Computed values

Calculations on the (011) face of orthorhombic WP3 (tungsten phosphide) [Pnma, orthorhombic] with DFT (r2SCAN) yield a work function Φ of 5.0 eV.
Calculations on the (112) face of tetragonal TiNi2Cu intermetallic [I4/mmm, tetragonal] (spin polarization neglected) with DFT (r2SCAN) yield a work function Φ of 4.7 eV.
With DFT (r2SCAN), we obtain for the (110) face of orthorhombic GeMn5Si2 [Cmcm, orthorhombic] a work function Φ of 4.8 eV.
Calculations on the (100) surface of MnGa4Al [I4/mcm] with DFT (r2SCAN) yield a work function Φ of 4.0 eV.
Calculations on the (001) surface of BaAc2GeSe2 [Pmma] with r2SCAN+rVV10 yield a work function Φ of 2.2 eV.
In experiments on ZrSi2 (Cmcm), the work function is 4.1 eV. Calculations on the (151) face of C49 zirconium disilicide with DFT (r2SCAN) yield a work function Φ of 4.2 eV.
Calculations on the (011) face of orthorhombic CoNi intermetallic [Pmma, orthorhombic] with DFT (r2SCAN) yield a work function Φ of 4.8 eV.
With r2SCAN+rVV10, we obtain for the (001) face of tetragonal Gd2Os intermetallic [I4/mmm, tetragonal] a work function Φ of 3.4 eV.
With DFT (r2SCAN), we obtain for the (111) face of tetragonal YPt5Si (yttrium platinum silicide) [P4/mmm, tetragonal] a work function Φ of 4.6 eV.
With r2SCAN+rVV10, we obtain for the (001) surface of CsLi3Ba3Pt3 [P4/nmm] a work function Φ of 2.1 eV.
Calculations on the (01-12) face of trigonal Ba6AgS5 (barium silver sulfide) [P-3m1, trigonal] with r2SCAN+rVV10 yield a work function Φ of 2.3 eV.
With DFT (r2SCAN), we obtain for the (112) face of tetragonal Ni3CuZn4 intermetallic [I4/mmm, tetragonal] (spin polarization neglected) a work function Φ of 4.5 eV.